First-principles data

With r2SCAN on HSE06 geometries, we obtain for a manganese substitutional in cubic diamond (carbon) (charge 0, spin 1/2, about D2d symmetry, nucleus: C with 4 C at 1.54 to 1.55 Å, 2.96 Å from the atom with the most spin, mean of 8 alike) a local spin population from Voronoi analysis of -0.001 electrons. Calculations on an In atom (bonded to 2 O at 2.06 to 2.32 Å and 2 P at 2.52 to 2.55 Å; 2.6 Å from the defect's centre; 0.8 Å into the InP from the interface) at interstitial H (charge +1; at the interface) in a stack of HfO<sub>2</sub> on InP(001) with In termination with HSE06 ΔSCF (remark: atoms' shifts narrowly missed their lab check; one small model of the interface) yield a change in the same atom's In 3d binding energy on introducing the defect of 0.38 eV. With transition-state theory on RPBE with PBEsol's prefactor, we obtain for a single Zr adatom at an A step (with a square microfacet) of Ru(0001) (remark: the same calculation in r2SCAN+rVV10 missed its lab check on barriers) a ledge-diffusion hop rate per path along the step bottom at 25 °C of 2600 s⁻¹, a ledge-diffusion hop rate per path along the step bottom at 100 °C of 170000 s⁻¹, a ledge-diffusion hop rate per path along the step bottom at 250 °C of 2e+07 s⁻¹ and a ledge-diffusion hop rate per path along the step bottom at 400 °C of 2.8e+08 s⁻¹. Calculations on a free-standing (-111) film of 6 cation layers cut from monoclinic (P21/c) ZrO2 (bare, doped with 1 Zn for Zr and 1 O vacancy per 44 Å² cell, dopants in the second cation layer) with LDA on r2SCAN+rVV10 geometries (remark: the same calculation in r2SCAN+rVV10 missed its lab check) yield a Zn segregation energy relative to the central layer of the film, negative for favorable segregation of -0.605 eV per Zn. Calculations on an O atom (bonded to 3 Ga; 2.70 Å from the defect) at interstitial H (charge -1; as H on metal; nearest metals Ga at 1.5 Å, Ga at 2.6 Å, Ga at 2.6 Å, Ga at 2.7 Å and Ga at 3.4 Å) in Ga<sub>2</sub>O<sub>3</sub> in the amorphous phase with DFT-r2SCAN (remark: not checked against measurements; a learned potential made the glass; usually not the lowest form at this charge; without the cell's charged background, about 0.2 eV higher per unit of positive charge; with the core hole its sign may differ) yield an O 1s binding energy shift in the initial-state approximation, relative to the O mean in the pristine film of -0.79 eV and a defect-induced initial-state shift in the O 1s binding energy of the same atom of -0.01 eV. Calculations on an O atom (bonded to 2 Ga and 1 Zn; 3.71 Å from the defect) at interstitial H (charge +1; as a hydroxyl; nearest metals Ga at 2.4 Å, Ga at 2.4 Å, Ga at 2.8 Å, Zn at 3.0 Å and Ga at 3.1 Å) in amorphous multicomponent oxide with In, Ga and Zn cations in a mole ratio of 1:4:1 with DFT-r2SCAN (remark: such values missed their lab check; a learned potential made the glass) yield a nuclear quadrupole coupling constant C_Q of ¹⁷O of 5.19 MHz and a quadrupolar asymmetry of 0.55. Calculations on aluminum in an interstitial position in rock-salt lead(II) sulfide with r2SCAN+rVV10 yield a nearest-neighbor Al-S distance (charge state +3) of 2.26 angstrom. Calculations on a single Zr adatom at a close-packed step of fcc Co(100) with transition-state theory on RPBE (remark: the same calculation in r2SCAN+rVV10 missed its lab check on barriers; only a scale, as the barrier is under 3 kT) yield a ledge-diffusion hop rate per path along the step bottom at 400 °C of 1e+11 s⁻¹. With ωB97M-V/SMD//B3LYP-D4, we obtain for the first intermediate in the aqueous cleavage of the Si-O bond of Si(OH)3-OSi(OH)3 (a cluster model of SiO2) by HF (6 further explicit waters, etchant at 1 mol/L, associative path; at this point: adduct) a Wiberg bond index of the Si–O bond to the leaving group of 0.67, a partial charge on the central Si from IAO population analysis of 1.91 e, an IAO atomic charge on the departing O atom of -1.02 e and a WBI(Si–F, new bond) of 0.41. With collision theory for hard spheres 5 Å across, we obtain for the gas-phase ligand-exchange reaction GaHF<sub>2</sub> + AlH<sub>3</sub> → GaH<sub>2</sub>F + AlH<sub>2</sub>F (remark: not checked against measurements; no saddle was found, and the real rate may be far lower; the pair may be trapped as a complex) a common logarithm of an upper bound on the second-order rate coefficient in cm³ molecule⁻¹ s⁻¹ at 100 °C in the infinite-pressure limit of -9.3, a common logarithm of an upper bound on the second-order rate coefficient in cm³ molecule⁻¹ s⁻¹ at 200 °C in the infinite-pressure limit of -9.3, a common logarithm of an upper bound on the second-order rate coefficient in cm³ molecule⁻¹ s⁻¹ at 300 °C in the infinite-pressure limit of -9.2 and a common logarithm of an upper bound on the second-order rate coefficient in cm³ molecule⁻¹ s⁻¹ at 400 °C in the infinite-pressure limit of -9.2. With DD-r2SCAN, we obtain for a defect pair of silver on the zinc site and lithium in an interstitial position in wurtzite zinc(II) oxide (in its lowest form at each charge) (remark: not checked against measurements) a (+1/0) thermodynamic transition level above the valence band edge of 0.99 eV, a linear pressure coefficient of ε(+1/0) − E<sub>VBM</sub> of -1 meV/GPa and a pressure dependence of the (+1/0) level depth below E<sub>C</sub>, d(E<sub>C</sub> − E<sub>T</sub>)/dP of 17 meV/GPa. Calculations on the band of the bend of CH bonded to two C and Ru (the 6th highest in wavenumber of 6 such; 3 modes per cell) at the reacting site after the step Ru(EtCp)2 → C14H17Ru* + H* (Ru(EtCp)2 dissociates at a C-H bond of an ethyl's CH3) on Ir(111) with a (2×2) O adlayer at quarter-monolayer coverage in fcc hollows (1.0 nm² cell) with rev-vdW-DF2 (remark: not checked against measurements; the product may have lower forms) yield an IR intensity per cell with the field normal to the surface of 1.5 km/mol. With DFT-HSE06, we obtain for N_O-H complex near the a-HfO<sub>2</sub>/a-In<sub>2</sub>O<sub>3</sub> interface (2.3 Å into the amorphous In2O3 from interface 1) (remark: one site in one model; a metastable level; the glass itself may hold the carrier; the passivant doesn't stay bonded at the defect; includes a wider rearrangement of the stack; this method missed its lab check) an E<sub>t</sub> − E<sub>v</sub> (+4/+3), a-In<sub>2</sub>O<sub>3</sub> of 1.25 eV and an E<sub>t</sub> − E<sub>v</sub> (+3/+2), a-In<sub>2</sub>O<sub>3</sub> of 1.88 eV. Calculations on a Zn atom (bonded to 4 O; 3.93 Å from the defect) at an O vacancy holding one H (charge -1; as H on metal; the missing O was bonded to 3 In and 1 Ga; nearest metals In at 2.0 Å, Ga at 2.1 Å, In at 2.2 Å, In at 2.2 Å and Zn at 3.3 Å) in amorphous multicomponent oxide with In, Ga and Zn cations in a mole ratio of 3:1:2 with HSE06 on r2SCAN geometries (remark: such values missed their lab check; a learned potential made the glass; it may ionize in a larger cell; metals trap two of the electrons, and in HSE06 such forms are almost never as stable as charge +1; the sign means little, as η is near 1) yield a C_Q(⁶⁷Zn) of -11.6 MHz. With transition-state theory with Eckart tunneling on PBE0-D3(BJ)//ωB97X-D3(BJ), we obtain for the gas-phase protolysis RhCp(CO)2 + CH3C(O)OH → Rh(CH3C(O)O)(CO)2 + CpH (remark: the same calculation in ωB97M-V missed its lab check on rates; part of the path wasn't followed, so the barrier may be higher) a base-10 logarithm of the limiting high-pressure rate constant k<sub>∞</sub> in cm³ molecule⁻¹ s⁻¹ at 100 °C of -26.7, a base-10 logarithm of the limiting high-pressure rate constant k<sub>∞</sub> in cm³ molecule⁻¹ s⁻¹ at 200 °C of -24.4, a base-10 logarithm of the limiting high-pressure rate constant k<sub>∞</sub> in cm³ molecule⁻¹ s⁻¹ at 300 °C of -22.8 and a base-10 logarithm of the limiting high-pressure rate constant k<sub>∞</sub> in cm³ molecule⁻¹ s⁻¹ at 400 °C of -21.6. Calculations on V_Ge near the interface of SiO<sub>2</sub> on strain-relaxed Si<sub>0.25</sub>Ge<sub>0.75</sub>(001) (6.1 Å into the Si0.25Ge0.75 from interface 2, at a site bonded to 3 Ge + 1 Si) with DFT-HSE06 (remark: one site in one model) yield a net spin magnetic moment in charge state -2 of 2 Bohr magnetons, a shortest Si–Ge separation across the vacancy, charge state -2 of 3.25 angstrom and a maximum on-site spin moment from Hirshfeld partitioning, on Ge, charge state -2 of 0.32 Bohr magnetons. With r2SCAN+rVV10, we obtain for MoF6 adsorbed on bare AlN(10-10) (coverage 1.08 per nm², reacted: split into MoF4 (on Al and N) and 2 × F (on Al), 2 Mo-F bonds opened) (remark: not checked against measurements; other products may be lower) a reactive adsorption energy from the gas (negative if exothermic) of -7.34 eV. Calculations on platinum on the tantalum site in B-tantala (in the growth that favours it most, with chemical potentials relative to the elements of 0 eV for Pt and -8.07 eV for Ta) with r2SCAN with HSE06 band edges (remark: not checked against measurements) yield a defect formation energy ΔH<sub>D</sub>,q (q = -4, E<sub>F</sub> = E<sub>V</sub>) of 15.59 eV. With optB88-vdW//rev-vdW-DF2, we obtain for adsorbed AlH(CH<sub>3</sub>) on the aluminum-terminated (110) surface of Al<sub>3</sub>Ti already bearing 3.6 N(CH<sub>3</sub>)<sub>2</sub> per square nanometer (1.4 nm² cell) (remark: the same calculation in rev-vdW-DF2 missed its lab check on clean surfaces; the layer rearranges into a higher form than its reference, and a lower one may exist) a reaction energy for formation from Al(s) and CH<sub>4</sub>(g) of -0.38 eV and an adsorption energy relative to that on the clean surface (positive = destabilized) of -0.11 eV. Calculations on the reaction N-SiH2(NHtBu)* + NH2 → N-SiH(NHtBu)* + NH3 (hydrogen abstraction by a radical; following N-H* + SiH2(NHtBu)2 → N-SiH2(NHtBu)* + tBuNH2; the grafted Si is bonded to one NH of the surface) on β-Si<sub>3</sub>N<sub>4</sub>(0001) slab with 6.0 NH<sub>2</sub> and 6.0 NH surface sites per nm² (1.50 nm² cell) with RPBE//r2SCAN+rVV10 (remark: not checked against measurements; no other adsorption site was searched) yield an initial-state adsorption energy ΔE<sub>ads</sub> (negative if energetically favourable) of 0.00 eV. With DFT-PBEsol, we obtain for B diffusion along the coincidence interface of Mo(110) with Si-terminated 3C-SiC(111) (matched at 6:5 surface cells, rotated by 19.5°, SiC strained by 2.3% and 0.2%) (remark: the same calculation in r2SCAN missed its lab check; an idealized interface; some host atoms leave their sites in the lowest form) an activation enthalpy of diffusion in the [-111] direction, including any defect formation enthalpy of 1.10 eV, an activation enthalpy of diffusion in the [1-12] direction, including any defect formation enthalpy of 2.02 eV, a minimum activation energy over directions, referenced to bulk diffusion of -0.14 eV and an E<sub>a</sub>,gb(min) − E<sub>a</sub>,bulk + ΔE<sub>seg</sub> of -2.25 eV. Calculations on the reaction Al(hfac)(CH3)* → Al(hfac)* + CH3* on Al/Cu-terminated η2-CuAl(001) (axes b < c < a) (hfac: hexafluoroacetylacetonate) with RPBE//rev-vdW-DF2 (remark: this method puts whole depositions too far uphill) yield a surface reaction energy ΔE, each adsorbate in its own cell of 0.68 eV. With harmonic transition-state theory on rev-vdW-DF2, we obtain for the reaction SiH3Cl* → SiH2Cl* + H* on Si-terminated CoSi2(111) precovered with 6.3 CH2CHCH2 per nm² (1.12 nm² cell) (remark: this method missed its lab check on clean surfaces' barriers; the surface itself rearranges; the layer rearranges into a higher form than its reference, and a lower one may exist; the barrier may be too high, as the path starts above the reactants' lowest state; the search may have missed a lower arrangement of the layer; a lower path may have been missed; DFT didn't follow the whole path) a log10(k<sub>rev</sub>/s⁻¹) at 300 °C, per site at unit coverages of -0.1. With r2SCAN+rVV10, we obtain for silicon (111) surface, initially bare with a (2×2) adatom and rest-atom structure, with 1.3 × 10¹⁴ F atoms/cm² adsorbed (1.53 nm² cell) (remark: from a provisional projection) an ICOHP(F-Si), mean for added F bonded to 1 Si of -7.91 eV and a ⟨ICOBI⟩(F–Si), added F, CN_Si = 1 of 0.64. With HSE06 on r2SCAN geometries, we obtain for a Ga atom (bonded to 4 O; to 5 O without the defect; 2.01 Å from the defect) at an O vacancy (charge +2; the missing O was bonded to 2 Ga and 1 Zn; nearest metals Ga at 2.0 Å, Ga at 2.4 Å, Zn at 2.7 Å, Ga at 3.5 Å and Ga at 3.7 Å) in amorphous Ga-Zn oxide (Ga:Zn = 1:1) (remark: such values missed their lab check; a learned potential made the glass) a ⁷¹Ga QCC (C_Q) of -41.2 MHz. Calculations on Ag migration by the vacancy mechanism in Ta [Im-3m] (path: the lowest for long-range travel, on Ta's site, paired with a vacancy of Ta) with DFT-PBEsol (remark: this method missed its lab check) yield a ΔP<sub>min</sub>, lowest principal value of the transition-state elastic dipole tensor less the orientational average of the ground-state one (P > 0 for expansion) of -1.7 eV, an intermediate principal value of the saddle-point elastic dipole tensor relative to the orientation-averaged ground state (positive = expansive) of 4.0 eV and a highest principal value of the activation elastic dipole tensor (saddle point minus orientation-averaged ground state, positive for expansion) of 4.0 eV. Calculations on the ligand transfer F* + Si(CH3)4 → CH3* + SiF(CH3)3, which hands CH3 to the added Ga atom (originally bonded to 6 F) on GaF<sub>3</sub>(01-12) carrying one additional GaF<sub>3</sub> formula unit (2.01 nm² cell) with rev-vdW-DF2//r2SCAN+rVV10 (remark: not checked against measurements; a surface atom is also pulled from its site) yield an E(adsorbed products) − E(separated reactants) of -2.12 eV. Calculations on the reaction NH3(g) + H* → NH2* + H2(g) (exchange with a surface group; the molecule's H atom bonds to the surface group's H atom, and the rest of the molecule stays on the surface) at a surface In atom on hydrogen-covered InN(0001) (H on three top atoms in four, 1.30 nm² cell) with r2SCAN+rVV10 yield a zero-point vibrational contribution to ΔE<sub>ads</sub> in the pre-reaction state of 0.11 eV and a ΔE<sub>ZPE</sub> of the overall reaction, from separated reactants to separated products of -0.10 eV. Calculations on an O atom (neighbours Ga at 1.81 Å (which has 4 O), Zn at 1.87 Å (3 O), Zn at 1.98 Å (4 O)) in low-density amorphous InGaZnO<sub>4</sub> (5.24 g/cm³) (defect-free, quenched sample 6, 1 eV broadening, energy scale calibrated to ZnO's measured peak) with LAK with a full core hole on r2SCAN geometries (remark: such values missed their lab check; a learned potential made the glass) yield an O K-edge XANES onset energy at σ = 0.25 Mb of 531.93 eV, an intensity-weighted mean energy of the O K-edge absorption (528–548 eV) of 538.37 eV, an energy position of peak 1 of 3 in the O K-edge X-ray absorption near-edge structure of 534.1 eV, an O K-edge absorption peak energy (2nd of 3 peaks) of 536.0 eV and an O K-edge absorption peak energy (3rd of 3 peaks) of 539.2 eV. With optB88-vdW//rev-vdW-DF2, we obtain for the reaction ZrCp2Cl* + AlH3Cl* → ZrHCp2Cl* + AlH2Cl* on Al-terminated D023-ZrAl3(110) (remark: the same calculation in rev-vdW-DF2 missed its lab check; the path may rise further; the barrier may be far too high, as the path may not begin at the reactant's lowest pose; only an estimate, as no saddle converged; further bonds break past the saddle) a transition-state energy relative to the separately adsorbed reactants of 0.72 eV. Calculations on Si–O bond cleavage in SiF<sub>3</sub>-OSi(OH)<sub>3</sub> (a cluster model of SiO<sub>2</sub>) by HF<sub>2</sub>⁻ in aqueous solution (2 further explicit waters, etchant at 1 mol/L, associative path) with ωB97M-V/SMD//B3LYP-D4 (remark: this method missed its lab check; the vibrations don't confirm a saddle) yield a relative electronic energy of TS1 (Si–F bond forming, separated reactants = 0) of -52.8 kJ/mol. Calculations on the band of the Si-O stretch of OH bonded to Si (mixed with the bend of OH bonded to Si; the higher in wavenumber of 2 such; one mode per cell) at the reacting site before the step O-H* + O-Ru(C5H5)* → (O)2Ru* + CpH (earlier: RuCp2 binds at O-H and loses Cp as CpH) on OH-terminated amorphous SiO<sub>2</sub> (4.1 OH nm⁻²) (1.5 nm² cell) with DFT-PBEsol (remark: one small patch, and a learned potential made the glass) yield a mean internuclear distance r of the bonds taking part in the stretch of 1.602 angstrom.